compound; symmetry; system; method; result
vacancy-ordered double perovskite Rb2ZrI6; Fm-3m; interstitial H; r²SCAN+rVV10, against HSE06's band edges; "energy separation between the deepest defect level and the nearest band edge 0.99 eV; donor level below the CBM 0.99 eV; acceptor CTL w.r.t. VBM 1.55 eV"
(100)-oriented ZnCuS2 surface; No. 115; -; RPBE; adsorption energy of atomic hydrogen at the GGA-RPBE level -0.56 eV
Rh2Cs3I9; No. 164; -; HSE06 hybrid DFT; theoretical smallest valence-to-conduction band separation at the same k-point 1.24 eV
(001)-oriented Tl6Se2IBr surface; No. 31; -; r²SCAN+rVV10; "semilocal ionisation potential IP = E_vac − EV 4.30 eV; semilocal EA 3.29 eV"